First-principles data

## CoSbP [#14]
r2SCAN results
Co 3d PDOS per atom integrated over occupied states: 8.0
centre of gravity of the occupied Co 3d states with respect to the top of the valence band: -2.24 eV
Sb 5s PDOS per atom integrated over occupied states: 1.7
centre of gravity of the occupied Sb 5s states with respect to the top of the valence band: -9.43 eV
Sb 5p PDOS per atom integrated over occupied states: 3.2
centre of gravity of the occupied Sb 5p states with respect to the top of the valence band: -3.72 eV